Calculated properties

| Formula | System | Functional | Remark | Ionic polarization P_ion (nominal charges) [μC/cm²] |
|---|---|---|---|---|
| perovskite SrTiO3 with 1 Nd for Sr and 1 Al for Ti in 8 formula units | one quasi-random cell, stress-free, space group P1, pseudocubic axes a ≤ b ≤ c | r2SCAN+rVV10 | not checked against measurements; the cell is polar, so this may be a frozen ferroelectric's response; omits the quantum motion that keeps real SrTiO3 non-polar; includes local shifts around the defects | 4.5 |
| rutile-type TiO2 with 1 Gd and 1 Ta substituted on the Ti sublattice per 16-formula-unit cell | lowest arrangement found, stress-free, space group Cm, the ideal rutile cell's axes a ≤ b | r2SCAN+rVV10 | not checked against measurements; the rutile cell can't hold a distortion that may lower it; functionals disagree on how polar it is; the cell is polar, so this may be a frozen ferroelectric's response; undoped rutile TiO2 comes out much too soft; includes local shifts around the defects | 9.7 |
| (Bi, Ta) co-doped anatase TiO2 (1 Bi_Ti + 1 Ta_Ti in 16 f.u.) | lowest arrangement found, stress-free, space group P1, the ideal anatase cell's axes a ≤ b | GGA-PBEsol | not checked against measurements; the cell is polar, so this may be a frozen ferroelectric's response; includes local shifts around the defects | 4.4 |
| perovskite SrHfO3 with 1 W substituting for Hf and 1 Sr vacancy per 8 formula units | lowest arrangement found, stress-free, space group P1, pseudocubic axes a ≤ b ≤ c | DFT-LDA | not checked against measurements; the cell is polar, so this may be a frozen ferroelectric's response; includes local shifts around the defects | 6.2 |